First-principles data

Zn on Hf's site near the interface of amorphous HfO2 on amorphous InGaZn4O7, 1.0 Å into the amorphous HfO2 from interface 1, at a site bonded to 5 O
functional: HISS
remark: one site in one model; shallow levels aren't counted
thermodynamically stable charge state with E_F at the valence band maximum of amorphous InGaZn4O7: 2 e
thermodynamically stable charge state for E_F at the a-InGaZn4O7 CBM: -2 e